Calculated properties

low-density non-crystalline InGaZnO4 (mass density 4.75 g/cm³), 10 O atoms (those within 4 Å of the defect) at interstitial H (charge -1; as H on metal; nearest metals In at 1.7 Å, In at 3.0 Å, Ga at 3.2 Å, In at 3.3 Å and Zn at 3.6 Å)
functional: DFT (r2SCAN)
remark: not checked against measurements; a learned potential made the glass; usually not the lowest form at this charge; without the cell's charged background, about 0.2 eV higher per unit of positive charge
initial-state contribution to the mean oxygen 1s binding-energy shift from the same atoms in the absence of the defect: -0.18 eV

a-In-Ga-O (cation ratio In:Ga = 3:1), 10 O atoms (those within 4 Å of the defect) at interstitial H (charge -1; as H on metal; nearest metals In at 1.9 Å, In at 2.0 Å, Ga at 2.8 Å, Ga at 3.2 Å and In at 3.4 Å)
functional: DFT (r2SCAN)
remark: not checked against measurements; a learned potential made the glass; usually not the lowest form at this charge; without the cell's charged background, about 0.2 eV higher per unit of positive charge
initial-state contribution to the mean oxygen 1s binding-energy shift from the same atoms in the absence of the defect: -0.15 eV

amorphous InGaZnO_x (In/Ga/Zn molar ratio 4/1/1), 13 O atoms (those within 4 Å of the defect) at interstitial H (charge -1; as H on metal; nearest metals In at 1.8 Å, In at 2.5 Å, In at 2.9 Å, Zn at 3.3 Å and Zn at 3.5 Å)
functional: DFT (r2SCAN)
remark: not checked against measurements; a learned potential made the glass; usually not the lowest form at this charge; includes a lasting rearrangement of the glass; without the cell's charged background, about 0.2 eV higher per unit of positive charge
initial-state contribution to the mean oxygen 1s binding-energy shift from the same atoms in the absence of the defect: -0.22 eV

amorphous InGaZnO_x (In/Ga/Zn molar ratio 2/1/1), 13 O atoms (those within 4 Å of the defect) at an O vacancy (charge 0; the missing O was bonded to 4 In; nearest metals In at 1.9 Å, In at 2.2 Å, In at 2.6 Å, In at 2.7 Å and Zn at 3.2 Å)
functional: DFT (r2SCAN)
remark: not checked against measurements; a learned potential made the glass
initial-state contribution to the mean oxygen 1s binding-energy shift from the same atoms in the absence of the defect: 0.02 eV

amorphous In-Ga-Zn oxide (In:Ga:Zn = 1:1:2), 10 non-hydroxyl O atoms (those within 4 Å of the defect) at interstitial H (charge +1; as a hydroxyl; nearest metals Zn at 2.2 Å, Zn at 2.5 Å, In at 2.6 Å, In at 2.8 Å and In at 2.8 Å)
functional: DFT (r2SCAN)
remark: not checked against measurements; a learned potential made the glass; without the cell's charged background, about 0.2 eV higher per unit of positive charge
initial-state contribution to the mean oxygen 1s binding-energy shift from the same atoms in the absence of the defect: 0.22 eV

a-In-Zn-O (cation ratio In:Zn = 5:1), 17 O atoms (those within 4 Å of the defect) at an O vacancy holding two H (charge 0; as two H on metals; the missing O was bonded to 4 In and 1 Zn; nearest metals Zn at 1.7 Å, In at 2.4 Å, In at 2.6 Å, In at 2.7 Å and In at 2.7 Å)
functional: DFT (r2SCAN)
remark: not checked against measurements; a learned potential made the glass
initial-state contribution to the mean oxygen 1s binding-energy shift from the same atoms in the absence of the defect: 0.08 eV

amorphous In-Ga-Zn oxide (In:Ga:Zn = 3:1:2), 10 O atoms (those within 4 Å of the defect) at an O vacancy (charge +2; the missing O was bonded to 3 In and 1 Zn; nearest metals Zn at 1.9 Å, In at 2.3 Å, In at 2.4 Å, In at 2.6 Å and In at 3.4 Å)
functional: DFT (r2SCAN)
remark: not checked against measurements; a learned potential made the glass; includes a lasting rearrangement of the glass; without the cell's charged background, about 0.2 eV higher per unit of positive charge
initial-state contribution to the mean oxygen 1s binding-energy shift from the same atoms in the absence of the defect: 0.11 eV

a-In-Ga-O (cation ratio In:Ga = 1:1), 13 non-hydroxyl O atoms (those within 4 Å of the defect) at interstitial H (charge +1; as a hydroxyl; nearest metals Ga at 2.4 Å, In at 2.7 Å, In at 2.8 Å, Ga at 3.1 Å and Ga at 3.3 Å)
functional: DFT (r2SCAN)
remark: not checked against measurements; a learned potential made the glass; without the cell's charged background, about 0.2 eV higher per unit of positive charge
initial-state contribution to the mean oxygen 1s binding-energy shift from the same atoms in the absence of the defect: 0.08 eV

amorphous InGaZnO_x (In/Ga/Zn molar ratio 5/1/3), 15 O atoms (those within 4 Å of the defect) at an O vacancy holding one H (charge -1; as H on metal; the missing O was bonded to 1 Ga and 2 Zn; nearest metals Zn at 2.0 Å, Zn at 2.0 Å, Ga at 2.1 Å, In at 2.6 Å and Ga at 3.3 Å)
functional: DFT (r2SCAN)
remark: not checked against measurements; a learned potential made the glass; metals trap two of the electrons, and in HSE06 such forms are almost never as stable as charge +1; without the cell's charged background, about 0.2 eV higher per unit of positive charge
initial-state contribution to the mean oxygen 1s binding-energy shift from the same atoms in the absence of the defect: -0.05 eV

amorphous In2O3, 108 O atoms, quenched, defect-free, sample ID 2
functional: DFT (r2SCAN)
remark: not checked against measurements; a learned potential made the glass
average initial-state O 1s binding energy shift of the 45 atoms coordinated by 3 In, relative to the average over all O atoms: -0.23 eV
average initial-state O 1s binding energy shift of the 62 atoms coordinated by 4 In, relative to the average over all O atoms: 0.16 eV

a-In-Zn-O (cation ratio In:Zn = 1:2), 11 non-hydroxyl O atoms (those within 4 Å of the defect) at interstitial H (charge -1; as a hydroxyl; nearest metals Zn at 2.4 Å, In at 2.4 Å, In at 2.8 Å, Zn at 3.0 Å and In at 3.0 Å)
functional: DFT (r2SCAN)
remark: not checked against measurements; a learned potential made the glass; it may ionize in a larger cell; metals trap two of the electrons, and in HSE06 such forms are almost never as stable as charge +1; without the cell's charged background, about 0.2 eV higher per unit of positive charge
initial-state contribution to the mean oxygen 1s binding-energy shift from the same atoms in the absence of the defect: -0.01 eV

amorphous In-Ga-Zn oxide (In:Ga:Zn = 1:3:2), 12 O atoms (those within 4 Å of the defect) at an O vacancy (charge 0; the missing O was bonded to 2 In, 1 Ga and 1 Zn; nearest metals In at 1.4 Å, Ga at 1.6 Å, In at 2.5 Å, Zn at 2.6 Å and Ga at 3.7 Å)
functional: DFT (r2SCAN)
remark: not checked against measurements; a learned potential made the glass
initial-state contribution to the mean oxygen 1s binding-energy shift from the same atoms in the absence of the defect: 0.05 eV

amorphous In-Ga-Zn oxide (In:Ga:Zn = 2:1:2), 12 non-hydroxyl O atoms (those within 4 Å of the defect) at interstitial H (charge +1; as a hydroxyl; nearest metals In at 2.5 Å, In at 2.7 Å, In at 2.8 Å, Zn at 2.8 Å and In at 2.9 Å)
functional: DFT (r2SCAN)
remark: not checked against measurements; a learned potential made the glass; includes a lasting rearrangement of the glass; without the cell's charged background, about 0.2 eV higher per unit of positive charge
initial-state contribution to the mean oxygen 1s binding-energy shift from the same atoms in the absence of the defect: 0.08 eV

amorphous InGaZnO_x (In/Ga/Zn molar ratio 1/2/1), 14 O atoms (those within 4 Å of the defect) at interstitial H (charge -1; as H on metal; nearest metals Ga at 1.6 Å, Zn at 2.1 Å, Ga at 2.7 Å, Ga at 3.1 Å and Ga at 3.2 Å)
functional: DFT (r2SCAN)
remark: not checked against measurements; a learned potential made the glass; usually not the lowest form at this charge; includes a lasting rearrangement of the glass; without the cell's charged background, about 0.2 eV higher per unit of positive charge
initial-state contribution to the mean oxygen 1s binding-energy shift from the same atoms in the absence of the defect: -0.04 eV